Calculated properties

tetragonal NbAl3 (space group I4/mmm), Cd diffusion by exchange with a vacancy, substituting for Al, as a complex with a vacant Al site
functional: DFT-r2SCAN
Bader charge of Cd in the lowest-energy configuration: -0.90 e
magnetic moment of the cadmium atom in the minimum-energy configuration: 0 Bohr magnetons
relaxation volume in the lowest-energy state: 3.4 Å3
minimum Cd-Al distance in the ground state: 2.70 Å
minimum Cd-Nb distance in the ground state: 2.91 Å

GaP, (Cd_Ga–V_Ga) defect complex, charge -2, atom: Cd with 4 P at 2.50 to 2.76 Å, part of the defect
functional: DFT-r2SCAN
Cd Bader charge q (ground state): 0.63 e